Calculated properties

Y2CoRu3P4 [C222, No. 21], -1% biaxial strain parallel to (001); PBEsol+DMFT; computed band gap: 0.00 eV
CsTlCuAgBr3Cl [P1, No. 1]; DFT-r2SCAN; computed band gap: 2.81 eV
ordered Mg0.5Zn0.5O [Pmmn, No. 59], (100)-plane biaxial strain: +1.5%, cell clamped out of plane; rMGGAC; computed band gap: 3.13 eV [lab value: Mg0.5Zn0.5O (alloy): band gap 4.5 eV (film, metastable solid solution)]
Lu3AlC2F4 [Cm, No. 8]; DFT-HSE06; computed band gap: 2.22 eV
NiAuPb2 [P-3m1, No. 164], -2.4% biaxial strain parallel to (10-10); SCAN; computed band gap: 0.00 eV
Zn5STe4 [Imm2]; revPBE0; computed band gap: 2.63 eV
Ga4AsN3 [P-43m, No. 215]; r²SCANh; computed band gap: 0.00 eV
Ca2HfZrSbP3 [Pm], -1% biaxial strain in the (001) plane; DFT-HSE06; computed band gap: 0.00 eV
CaCO3 [C2/m, No. 12]; HISS+SOC; computed band gap: 7.28 eV
HfSnS2Se2 [P-3m1, No. 164], -1.5% biaxial strain parallel to (0001); PBE0; computed band gap: 1.30 eV
ZrTa2Ru [P4mm, No. 99]; rev-vdW-DF2; computed band gap: 0.00 eV
Ru2Co2Ni [P2/m]; DFT-HSE06; computed band gap: 0.00 eV